| compound | space group | method | formation energy [eV per atom] |
|---|---|---|---|
| C7H6S5 | #2 | r2SCAN+rVV10 | 0.10 |